First-principles data

When ScAgCl4 (P2/m, No. 10) is calculated with PET-OMat-S+D3(BJ) (machine-learned potential), the lowest optical phonon frequency at Γ (imaginary shown as negative) is 36.04 1/cm.
When AuSn (P63/mmc, No. 194) (in the PtSn lattice) is calculated with PW91, the lowest optical phonon frequency at Γ (imaginary shown as negative) is 80.56 1/cm.
When InGaAsBi (Pmm2, No. 25) is calculated with LDA, the lowest optical phonon frequency at Γ (imaginary shown as negative) is 32.22 1/cm.
When Al4P2AsSb (Cm) is calculated with GFN1-xTB (tight binding), the lowest optical phonon frequency at Γ (imaginary shown as negative) is 14.79 1/cm.